full-Heusler TiRu₂Ge
functional: PET-OMAD-S (machine-learned potential)
remark: without LO-TO splitting
top optical phonon: 247 cm-1

ordered Cd₀.₈₇₅Zn₀.₁₂₅Te in P3m1, trigonal
functional: HSE06
calculated band gap: 1.55 eV

BaCdAu₂Zn in F222, orthorhombic
functional: HISS
bulk modulus: 56 GPa

LaHCl₂ in P6₃/mmc, hexagonal
functional: LDA
energy of formation: -2.04 eV/atom

Mg₂AsN₃ in Cmc2₁, orthorhombic
functional: PBEsol
hole mass (harmonic mean over directions): 1.288 m_e
shear modulus (Hill average): 70.47 GPa
Young's modulus (Hill average): 180.1 GPa
Poisson's ratio (Hill average): 0.278
longitudinal speed of sound in a polycrystal: 7.754 km/s
transverse speed of sound in a polycrystal: 4.301 km/s

Na₂LiAc₃Sb₃H₃ in R32, rhombohedral
functional: r2SCAN
remark: doubtful
mean electronic relative permittivity: 9.820
long-wavelength refractive index (mean over directions): 3.134

BaSrSeSO₈ in P3m1, trigonal
functional: HSE06
calculated band gap: 6.22 eV

La₂NiP₂ in I4/mmm, tetragonal, -1.5% biaxial strain in the (100) plane
functional: r2SCAN
lowest optical phonon at the zone centre (negative if imaginary): 59.51 cm⁻¹

Mg₂Rh in P-3m1, trigonal
functional: PET-OMat-S (machine-learned potential)
shear modulus (Hill average): 29.83 GPa
Young's modulus (Hill average): 79.64 GPa
elastic constant C11: 145.3 GPa
elastic constant C12: 66.37 GPa
elastic constant C13: 38.50 GPa
elastic constant C33: 147.8 GPa

rhombohedral Sb in R-3m
functional: LDA
density of states within about 0.2 eV of the Fermi level: 0.066 states/eV per atom

In₂Sc₃P₃N₂ in C2/m, monoclinic
functional: HSE12s
calculated band gap: 0.00 eV

Ge₃SeTe₂ in P3m1, trigonal
functional: PBEsol
remark: without LO-TO splitting
top optical phonon: 183 cm-1